Computed values

Compound, Space group, Case, Method, Remark, Result
A-type La₂O₃, -, "Al_La-N_O pair, charge +2, at a 4-fold site of O, C1 symmetry, atom: the defect's Al, with 3 O and 1 N as neighbours", r2SCAN, -, highest single-atom vibrational wavenumber with all other atoms frozen 545 cm^-1; Einstein wavenumber along the intermediate principal axis (all other atoms fixed) 476 cm^-1; lowest vibrational wavenumber from the single-atom partial Hessian (all other atoms frozen) 441 cm^-1
h-BN, -, "C_B-C_N pair, at the measured lattice, charge -1, C2v symmetry, atom: one of the defect's two C, with 1 C and 2 N as neighbours", RPBE, -, highest single-atom vibrational wavenumber with all other atoms frozen 1194 cm^-1
AlN, -, "P_Al defect, charge 0, C3v symmetry, atom: the defect's P, with 3 N as neighbours", HSE06 at r2SCAN's lattice, -, highest single-atom vibrational wavenumber with all other atoms frozen 485 cm^-1
cubic Sc₂O₃, No. 206, "Al_Sc defect, charge -1, C1 but nearly S6 symmetry, atom: the defect's Al, with 6 O as neighbours", RPBE at r2SCAN's lattice, -, highest single-atom vibrational wavenumber with all other atoms frozen 405 cm^-1
Ge, -, "B_Ge-N_Ge pair, at the measured lattice, charge 0, C3v symmetry, atom: the defect's B, with 3 Ge as neighbours", r2SCAN, -, highest single-atom vibrational wavenumber with all other atoms frozen 594 cm^-1; Einstein wavenumber along the intermediate principal axis (all other atoms fixed) 594 cm^-1; lowest vibrational wavenumber from the single-atom partial Hessian (all other atoms frozen) 338 cm^-1
GaN, -, "F_N-Fe_Ga pair, charge +2, Cs symmetry, atom: the defect's F, with 1 Fe and 3 Ga as neighbours", PBEsol at r2SCAN's lattice, -, "Einstein wavenumber ν̃_E in the stiffest direction with the remaining atoms held fixed (supercell of 72 sites, one k-point) 258 cm^-1"
4H-SiC, P63mc, "Cl on C's site next to Ga on Si's site, 4H polytype, charge -1, C1 but nearly Cs symmetry, atom: the defect's Cl, with 3 Si and 1 Ga as neighbours", PBEsol at r2SCAN's lattice, -, highest single-atom vibrational wavenumber with all other atoms frozen 306 cm^-1
ordered Hf₀.₅Zr₀.₅O₂, No. 7, "S_O defect, polar orthorhombic phase, Hf and Zr in alternate (001) planes, charge 0, at a 3-fold site of O, C1 symmetry, atom: the defect's S, with 2 Hf, 2 Zr and 5 O as neighbours", HSE06 at r2SCAN's lattice, -, highest single-atom vibrational wavenumber with all other atoms frozen 507 cm^-1
low quartz (SiO₂), -, "Al_Si-S_O pair, charge +2, C1 symmetry, atom: the defect's Al, with 4 O and 1 Si as neighbours", HSE06 at r2SCAN's lattice, -, highest single-atom vibrational wavenumber with all other atoms frozen 661 cm^-1
ZnO, -, "Na_Zn-S_O pair, charge +3, C1 but nearly Cs symmetry, atom: the defect's S, with 2 O, 1 Zn and 1 Na as neighbours", r2SCAN, further local modes may be missing, highest single-atom vibrational wavenumber with all other atoms frozen 498 cm^-1; Einstein wavenumber along the intermediate principal axis (all other atoms fixed) 468 cm^-1; lowest vibrational wavenumber from the single-atom partial Hessian (all other atoms frozen) 308 cm^-1
ferroelectric orthorhombic HfO₂, -, "C_O-v_O pair, charge +3, at a 3-fold site of O and a 4-fold site of O, C1 symmetry, atom: the defect's C, with 1 O and 3 Hf as neighbours", r2SCAN, -, highest single-atom vibrational wavenumber with all other atoms frozen 877 cm^-1; Einstein wavenumber along the intermediate principal axis (all other atoms fixed) 458 cm^-1; lowest vibrational wavenumber from the single-atom partial Hessian (all other atoms frozen) 335 cm^-1